First-principles data

With PBEsol, we obtain for Sc3BBi in Pm-3m a minimum optical phonon frequency ω_min at the Γ point (imaginary modes negative) of 112.5 cm⁻¹.

Calculations on CoPdCuIn in F-43m with LDA yield an average electron speed at the Fermi level of 2.725 10⁵ m/s.

With LDA, we obtain for Li2NbBiO6 in R3 an orientationally averaged effective hole mass (harmonic average) of 1.992 mₑ, a Voigt–Reuss–Hill shear modulus of 33.18 GPa, a modulus of elasticity (Hill average) of 87.35 GPa, an elastic stiffness coefficient c11 of 173.3 GPa and an elastic stiffness coefficient c12 of 89.63 GPa.

Calculations on ScGe2SbTe5 in P3m1 with rev-vdW-DF2 yield a mean atomic volume of 29.2 Å3/atom.

With PET-OMat-S (machine-learned potential), we obtain for HfTi6N7 in I4/mmm an elastic stiffness coefficient c44 of 128.3 GPa, a polycrystalline Poisson's ratio ν (Hill average) of 0.262, a speed of sound (longitudinal, polycrystalline) of 8.388 km s⁻¹, a polycrystalline shear wave velocity of 4.766 km s⁻¹ and a θD from elastic constants of 732.5 K.

Calculations on CoAuSi2 in Pmn2_1 (-1.2% strain applied along the [100] axis) with SevenNet-0 (machine-learned potential) (remark: doubtful: it relaxed to a cell whose proportions differ from the given one's by over 8%) yield a mean atomic volume of 14.2 Å3/atom.

With r²SCAN, we obtain for Ru4GeSi3 in R3 a mean atomic volume of 13.4 Å3/atom.

Calculations on Sr2ZrHfO6 in Amm2 with PBEsol yield a mean atomic volume of 14.0 Å3/atom.

With r²SCAN, we obtain for delafossite EuCuO2 an electronic DOS in a window of about ±0.2 eV centered on the Fermi energy of 0.419 states/eV per atom, an average electron speed at the Fermi level of 1.147 10⁵ m/s, a spin polarization near EF of 99.99 % and a maximum site-projected spin moment of 5.990 μ_B.

Calculations on Ge2Si in P3m1 (+0.75% strain applied along the [11-20] axis) with PBEsol (remark: doubtful: the gap is so narrow that the bands may be inverted) yield an electron effective mass m* of 0.30 mₑ.

With PBEsol, we obtain for ZrTiIr4 in F-43m a mean atomic volume of 16.1 Å3/atom.

Calculations on ScLuAl2O6 in P-3m1 (+2.25% shear strain between [0001] and [1-100]) with PBEsol yield a theoretical bandgap of 3.73 eV.